We ran harmonic transition-state theory on r2SCAN+rVV10//rev-vdW-DF2 on the reaction Ru(acac)2(CO)2* + O* → Ru(CH3C(O)CHC(CH2)O)(acac)(CO)2* + OH* on Ru(10-15) (acac: acetylacetonate) (remark: the same calculation in rev-vdW-DF2 missed its lab check on barriers; a lower path, on which other bonds change too, may exist) and found that its lg(kf/s⁻¹) at 200 °C, site-normalised, unit coverages is -1.1, its lg(kf/s⁻¹) at 300 °C, site-normalised, unit coverages is 1.2, its lg(kf/s⁻¹) at 400 °C, site-normalised, unit coverages is 2.9 and its common logarithm of the rate constant of the back reaction in s⁻¹ per site, at 300 °C and unit coverages is -16.2.

When the reaction Mo(PhEt)2* + O* → Mo(PhEt)* + cyclo[C(CH2CH3)(O)CHCHCHCHCH]* on Mo(321) (PhEt: ethylbenzene) is calculated with harmonic transition-state theory on RPBE//rev-vdW-DF2 (remark: close to its periodic image, so may depend on the cell's size; the saddle is only one stage's, and another may be higher; DFT didn't follow the whole path), the lg(kf/s⁻¹) at 200 °C, site-normalised, unit coverages is -14.3, the lg(kf/s⁻¹) at 300 °C, site-normalised, unit coverages is -9.7, the lg(kf/s⁻¹) at 400 °C, site-normalised, unit coverages is -6.5 and the common logarithm of the rate constant of the back reaction in s⁻¹ per site, at 300 °C and unit coverages is 3.5.